HSE gives the complex formed by zirconium substituting for silicon and an interstitial lithium atom (Zr_Si–Li_i) in quartz (SiO2) [P3221, No. 154] (in its lowest form at each charge) (remark: the supercell may bias an open shell's anisotropy; it may have changed its form; not checked against measurements) a ΔE_form (-2% biaxial strain, (001) plane, q = 0) of 330 meV and a ΔE_form (+2% biaxial strain, (001) plane, q = 0) of -550 meV. HSE gives the complex formed by magnesium substituting for silicon and phosphorus substituting for silicon (MgSi–PSi) in 4H-SiC (4H polytype, charge 0, spin 1/2, on the quasi-cubic site of Si and the quasi-cubic site of Si, about C1 symmetry, nucleus: Si with 4 C at 1.87 to 1.89 Å, 1.87 Å from the atom with the most spin) (remark: the isotropic part lacks core polarization) a Fermi-contact hyperfine coupling a for silicon-29 of 27.9 MHz and a b(²⁹Si) (A∥ = a + 2b) of 0.52 MHz. r²SCAN+rVV10 predicts that an unsupported (010) nanosheet comprising 6 cationic layers of m-Hf0.5Zr0.5O2 (P21/c) (Hf and Zr in alternate planes, with 1 × (3 O replaced by 2 N) on each face per 27 Å² cell) (remark: not checked against measurements; the k-mesh can miss a band edge) has an electron affinity (E_vac − bulk E_C), higher-E_vac face of 1.97 eV. optB88-vdW//rev-vdW-DF2 gives dissociation of adsorbed Al(N(CH3)2)(ethylcyclopentadienyl) into adsorbed Al(N(CH3)2) and adsorbed ethylcyclopentadienyl on the Al/Ru-terminated (110) surface of RuAl (remark: this method puts whole depositions too far uphill; an adsorbate's ring lies on the surface, and has nearly left its metal) a reaction energy with each species adsorbed separately of -0.15 eV. r²SCAN gives Ni2Al3 [P-3m1] (D513 structure, in shear on (0001) along [-12-10], other stresses relaxed) (remark: the indices depend on the axes' setting, which may be turned 180° about c from the usual one) an energy increase ΔE relative to the unsheared crystal at 19.2% shear strain of 146.6 meV atom⁻¹, an energy increase ΔE relative to the unsheared crystal at 20.1% shear strain of 158.4 meV atom⁻¹ and an energy increase ΔE relative to the unsheared crystal at 21% shear strain of 170.0 meV atom⁻¹. RPBE predicts that H diffusion along the Σ3(112)[1-10] symmetric tilt GB in fcc Cu (remark: the same calculation in r2SCAN missed its lab check) has an activation enthalpy of diffusion in the [1-10] direction, including any defect formation enthalpy of 0.16 eV, an activation enthalpy of diffusion in the [11-1] direction, including any defect formation enthalpy of 0.37 eV, a minimum activation energy over directions, referenced to bulk diffusion of -0.16 eV and a minimum Q_gb plus segregation energy, relative to lattice diffusion of -0.21 eV. HSE predicts that a Si vacancy near the Al2O3/Si(001) interface (4.6 Å into the Si from interface 1, the upper (001) face of Si against Al2O3, at a site bonded to 4 Si) (remark: one site in one model) has a M_tot (spin) for charge state +2 of 0.00 Bohr magnetons and a shortest Si-Si distance across the vacancy in charge state +2 of 2.80 Å. rev-vdW-DF2 gives the reaction H2* + F* → HF* + H* on Al/Rh-terminated RhAl(110) precovered with 9.9 F per nm² (1.01 nm² cell) (remark: this method missed its lab check on clean surfaces' barriers; the surface itself rearranges; it may split as it lands; the layer rearranges into a lower form than its reference; the layer has a lower arrangement that the search missed; the barrier may be too high, as the path starts above the reactants' lowest state; the search may have missed a lower arrangement of the layer; may include a further rebuilding of the surface; only an estimate, as no saddle converged) an E_a relative to separately adsorbed reactants of 1.26 eV. HSE06-D3(BJ)//r²SCAN+rVV10 predicts that the reaction N2H4(g) → NH2* + NH2* (dissociative adsorption; NH2 goes to the Al atom and NH2 to the N atom) at two top atoms that face each other across a trough (bare Al and bare N) on clean AlN(10-10) slab (1.23 nm² cell) (remark: not checked against measurements) has an adsorption energy E_ads of the reactant (negative = exothermic) of -2.70 eV and a ΔE_rxn (separated reactants → product) of -2.16 eV. HSE gives Al on B's site next to Be on B's site in h-BN [P63/mmc] (at the measured lattice, charge 0, spin 1/2, about C1 symmetry, nucleus: N with 3 B at 1.43 to 1.47 Å, 2.46 Å from the atom with the most spin) a nitrogen-14 hyperfine interaction tensor eigenvalue closest to zero of 1.14 MHz, a ¹⁴N A-tensor eigenvalue of intermediate magnitude of 1.51 MHz, a largest-magnitude principal component of the nitrogen-14 hyperfine interaction of 5.93 MHz and a core spin-polarisation contribution to the ¹⁴N Fermi contact term of -1.44 MHz. RPBE on r²SCAN geometries predicts that one impact of a neutral 25 eV He atom on rearranged configuration of F- and NH-bearing amorphous Si3N4 (incident along the normal, on a line that passes 1.77 Å from H 0.7 Å above the top and 1.30 Å from N at the top, slab at 0 K, at the moment of the greatest force on the projectile) (remark: not checked against measurements; one trajectory, not a mean; a learned potential made the glass) has a potential energy with respect to the substrate at rest and the projectile at infinite separation of 14.24 eV. a mean-field microkinetic model on rev-vdW-DF2 (worse than guessing on published processes) gives thermal ALD of TiN on N/Ti-terminated TiN(100) from Ti(CH3)2Cp2, then (CH3)2NNH2 (doses: 10 Pa for 2 s then 100 Pa for 10 s, with 5 s purges) (remark: this model missed its lab check; the model lacks some of a nitride's states, so a lack of growth may be false; the model has no sink for the precursor's carbon, so any that stays limits growth; no sign that the precursor is stable; the precursor may go on decomposing, so the real window may end far lower; the film may be impure) a maximum ALD window temperature in a 50–400 °C scan of 400 °C. binary-encounter-Bethe (BEB) theory on G0W0 levels//ωB97X-D3(BJ) gives gaseous TiMeCl2 (name: dichloro(methyl)titanium) (remark: not checked against measurements) a rate coefficient for ionization by electron impact (Maxwell–Boltzmann distribution, k_BT_e = 2 eV) of 3e-16 m³/s, a rate coefficient for ionization by electron impact (Maxwell–Boltzmann distribution, k_BT_e = 3 eV) of 2.8e-15 m³/s, a rate coefficient for ionization by electron impact (Maxwell–Boltzmann distribution, k_BT_e = 5 eV) of 1.9e-14 m³/s and a rate coefficient for ionization by electron impact (Maxwell–Boltzmann distribution, k_BT_e = 10 eV) of 9.9e-14 m³/s. GGA-PBEsol gives rock-salt MgO:Ga with 2 Ga_Mg and 1 Mg vacancy in 16 formula units (lowest arrangement found, stress-free, space group I4/mmm) (remark: not checked against measurements) a min. optical phonon freq. at Γ (31 atoms/cell, no NAC) of 150 cm^-1 and a frequency of the highest zone-center optical mode (31 atoms per cell, no LO/TO splitting) of 601 cm^-1. r²SCAN with HSE06 band edges gives an interstitial arsenic atom (As_i) in ordered Ga0.75Al0.25P [P-43m, No. 215] (an ordered alloy) (remark: a lower state may be missing; a further charge may be stable) a minimum stable charge q_min of -1 e. r²SCAN predicts that an interstitial N2 molecule in amorphous Ga2O3 (remark: a learned potential made the glass; not checked against measurements; a lower hop is often missed; one hop doesn't show how mobile it is) has a σ of the lowest single-hop migration energy E_m of N2 over void-adjacent sites (q = 0) of 0.73 eV. r²SCAN on HSE06 geometries gives the complex formed by iron substituting for gallium and the nitrogen self-interstitial (Fe_Ga–N_i) in wurtzite GaN (charge -1, spin 3/2, about Cs symmetry, nucleus: Ga with 5 N at 1.92 to 2.03 Å, 3.17 Å from the atom with the most spin) a ⁶⁹Ga quadrupolar coupling constant C_Q of 28.7 MHz and a N↑ − N↓ in the atom's Voronoi cell of 0.004 electrons. r²SCAN gives the 24 In atoms in amorphous InGaZnO_x (In/Ga/Zn molar ratio 2/3/1) (defect-free, quenched sample 7) (remark: such values missed their lab check, which had only other elements; a learned potential made the glass) a mean absolute ¹¹⁵In quadrupolar coupling constant C_Q over all sites of 192 MHz, an average absolute ¹¹⁵In NQCC (C_Q) across the 12 sites bonded to 5 O atoms of 210 MHz and an average absolute ¹¹⁵In NQCC (C_Q) across the 10 sites bonded to 6 O atoms of 179 MHz. optB88-vdW//rev-vdW-DF2 gives the reaction AlClI2* → AlClI* + I* on Al-terminated NiAl(100) (remark: this method puts whole depositions too far uphill) a reaction energy with each species adsorbed separately of -0.16 eV. r²SCAN+rVV10 gives initially clean Ru(10-10) after adsorption of 1.1 I atoms per nm² (0.92 nm² cell) (remark: from a provisional projection; r2SCAN+rVV10's magnetism here may be an artefact) an arithmetic mean of the I-Ru ICOHP over added I atoms bonded to 2 Ru of -2.27 eV and a mean I-Ru bond order (ICOBI) for added I bonded to 2 Ru of 0.42. PBEsol ΔSCF on HSE06 geometries gives an Al atom (bonded to 2 O at 1.78 to 1.84 Å, 1 C at 2.00 Å and 1 Al at 2.49 Å; 2.0 Å from the defect's centre; 1.1 Å into the amorphous Al2O3 from the interface at the C face (000-1) of 4H-SiC) at an O vacancy (charge -2; 1.8 Å into the amorphous Al2O3 from the interface at the C face (000-1) of 4H-SiC) in a stack of Al2O3 on (0001) 4H-SiC (remark: atoms' shifts narrowly missed their lab check; one small model of the interface; the frozen core made Al's shifts 12% off in test molecules) an Al 2p BE shift (reference: mean peak position inside the amorphous Al2O3, defect absent) of -2.76 eV, an Al 2p core-level shift in the initial-state approximation, relative to the average for atoms inside the amorphous Al2O3 in the absence of the defect of -1.81 eV and a total minus initial-state Al 2p BE shift, both measured from the mean line inside the amorphous Al2O3 with the defect absent of -0.95 eV. r²SCAN+rVV10//rev-vdW-DF2 predicts that atomic F adsorbed on Si-terminated tetragonal WSi2(112) precovered with 14.5 F per nm² (1.24 nm² cell) (remark: the same calculation in rev-vdW-DF2 missed its lab check on clean surfaces; the surface itself rearranges; the layer rearranges into a lower form than its reference; may include a further rebuilding of the surface) has an E_ads (negative if bound) of -4.33 eV and a coverage-induced change in adsorption energy from the clean surface (positive if weaker) of 1.28 eV. binary-encounter-Bethe (BEB) theory on Hartree-Fock orbitals with an ωB97M-V threshold predicts that gaseous Ge(OH)(OtBu) (name: (tert-butoxo)(hydroxo)germanium) (remark: this method missed its lab check) has a total electron ionization (EI) cross-section maximum of 16.3 Å². r²SCAN gives an O atom (bonded to 3 Ga; 2.92 Å from the defect) at interstitial H (charge +1; as a hydroxyl; nearest metals Ga at 2.6 Å, Ga at 2.6 Å, Ga at 2.7 Å, Ga at 3.1 Å and In at 3.3 Å) in amorphous In-Ga oxide (In:Ga = 1:2) (remark: not checked against measurements; a learned potential made the glass; includes a lasting rearrangement of the glass; without the cell's charged background, about 0.2 eV higher per unit of positive charge; with the core hole its sign may differ) an initial-state O 1s core-level binding energy shift relative to the O average in the defect-free film of 0.08 eV and an initial-state contribution to the O 1s binding energy shift, referenced to the same atom with no defect present of -0.02 eV. r²SCAN predicts that an O atom (bonded to 3 Ga; to 1 In and 3 Ga without the defect; 2.74 Å from the defect) at an O vacancy (charge +2; the missing O was bonded to 3 Ga; nearest metals Ga at 2.1 Å, Ga at 2.4 Å, Ga at 3.0 Å, Ga at 3.1 Å and Ga at 3.6 Å) in amorphous InGaO_x (In/Ga = 1/5) (remark: not checked against measurements; a learned potential made the glass; includes a lasting rearrangement of the glass; without the cell's charged background, about 0.2 eV higher per unit of positive charge; with the core hole its sign may differ) has an initial-state O 1s core-level binding energy shift relative to the O average in the defect-free film of 0.36 eV and an initial-state contribution to the O 1s binding energy shift, referenced to the same atom with no defect present of -0.05 eV. r²SCAN+rVV10 gives polar orthorhombic (Pca21) HfO2 with Er on 6.25% of the cation sites and compensating vacancies on 1.56% of the O sites ((111) film at 0% biaxial strain, one quasi-random Hf30Er2O63 cell, lowest unconstrained path found for polarization reversal in 32 formula units) (remark: 4f levels left out) a volume per cation at the transition state of 33.94 Å3 and a calculated band gap (at the transition state) of 4.42 eV. ωB97X-D3(BJ) predicts that the gas-phase reaction SiBr4 + (CH3)2NNH2 → SiBr3NHN(CH3)2 + HBr has a Δ‡S at 298 K and 1 bar (singlet PES, referenced to separated reactants) of -176.5 J/(mol K) and a ZPE correction to the singlet barrier height measured from the isolated reactants of 3.9 kJ/mol. r²SCAN gives a freestanding 0.57 nm thick membrane with (001) surface orientation, made of tantalum phosphide TaP [I41md, No. 109] (4 atomic layers, unlike faces with the top one Ta-terminated, with 9 Cl atoms/nm² adsorbed in an ordered layer on the top face, 300 K, current along the less conductive in-plane <100> axis) (remark: not checked against measurements) a ballistic-limit G/W (chemical potential shift Δμ = -0.2 eV) of 3.76 G₀/nm, a ballistic-limit G/W (chemical potential shift Δμ = -0.1 eV) of 3.12 G₀/nm, a ballistic-limit G/W (chemical potential shift Δμ = +0.1 eV) of 2.59 G₀/nm and a ballistic-limit G/W (chemical potential shift Δμ = +0.2 eV) of 2.45 G₀/nm. collision-limit rate theory on r²SCAN-D4//ωB97X-D3(BJ) predicts that the ligand exchange Sc(N(CH3)2)3 + Al(CH3)3 → Sc(N(CH3)2)2(CH3) + Al(N(CH3)2)(CH3)2 in the gas phase (remark: not checked against measurements; no saddle was found, and the real rate may be far lower; the pair may be trapped as a complex) has an upper bound on log10(k_∞/cm³ molecule⁻¹ s⁻¹) at 100 °C of -11.5, an upper bound on log10(k_∞/cm³ molecule⁻¹ s⁻¹) at 200 °C of -10.9, an upper bound on log10(k_∞/cm³ molecule⁻¹ s⁻¹) at 300 °C of -10.5 and an upper bound on log10(k_∞/cm³ molecule⁻¹ s⁻¹) at 400 °C of -10.2. r²SCAN+rVV10 predicts that a neutral Sb atom on N's site in clean AlN(0001)-2×2 with Al adatoms (1.00 nm² cell) (remark: includes a rearrangement of the surface) has a Hirshfeld charge of the Sb atom (in the second atomic layer) of -0.11 e and a Hirshfeld charge of the Sb atom (in the fourth atomic layer) of -0.07 e. PBEsol ΔSCF on r²SCAN+rVV10 geometries predicts that a surface O atom (bonded to H and 2 La, and to Ta of the adsorbate; donating an H bond to O; level with the adsorbate-free surface's top heavy atom) beside the adsorbed product of the step O-H* + Ta(NtBu)(NEt2)3 → O-Ta(NtBu)(NEt2)2* + HNEt2 on hydroxylated hexagonal La2O3(0001), with 10.0 OH per nm² (coverage 0.83 per nm²) (remark: its lab check passed, but had no case like this; one of several forms of this termination; the surface is metastable, as it has a lower form; the product may have lower forms; a little less sure, as it converged slowly) has an O 1s core ionization energy (relative to the vacuum level of the surface with no adsorbate, calibrated using one experimental peak) of 534.54 eV. HSE06 on r²SCAN geometries predicts that bulk GaP (F-43m) in which Ge substitutes for 6.25% of the P (N_Ge = 1.5×10²¹ cm⁻³) (periodic array of neutral dopants, at the undoped r2SCAN lattice, no spin-orbit coupling) (remark: not checked against measurements) has an Ω_cell × rms hole–dopant matrix element M_kk′ for k and k′ 0.81 Å⁻¹ apart at 0.29 eV from the band edge of 150 eV Å³.